rev-vdW-DF2 gives IrO$_2$(ads) → IrO(ads) + O(ads) on the Ir(211) surface an Ir-O bond length in the transition state (breaking bond) of 2.44 Å, a TS imaginary mode frequency with a frozen slab (absolute value) of 63 1/cm, a total net Bader charge of the adsorbed species in the TS geometry of -0.69 e and a change in forward activation energy on including zero-point energy of -0.02 eV.
rev-vdW-DF2 gives the reaction Ir(CH3C(O)CHC(CH2)O)(CO)2* → Ir(CO)2* + CH3C(O)CHC(CH2)O* on Si-terminated IrSi(011) (axes b < a < c) an Ir-O bond length in the transition state (breaking bond) of 2.89 Å, a TS imaginary mode frequency with a frozen slab (absolute value) of 36 1/cm, a total net Bader charge of the adsorbed species in the TS geometry of -1.60 e and a change in forward activation energy on including zero-point energy of -0.01 eV.